Computed values

TaPd9Sn2 (P4/mmm) by DFT-r2SCAN → states at the Fermi level per eV per atom of its element (Ta 5d) 0.45, states at the Fermi level per eV per atom of its element (Pd 4d) 0.17, states at the Fermi level per eV per atom of its element (Sn 5s) 0.006, states at the Fermi level per eV per atom of its element (Sn 5p) 0.45
PdPt5 (P4/mmm) by DFT-r2SCAN → states at the Fermi level per eV per atom of its element (Pd 4d) 1.54, states at the Fermi level per eV per atom of its element (Pt 5d) 1.64